First-principles data

AlNbCl8 (P41) by DFT-HSE06 -> calculated energy band gap 3.6 eV
Cs2NaLuH6 (Fm-3m) by DFT-r2SCAN -> heat of formation -0.4 eV/atom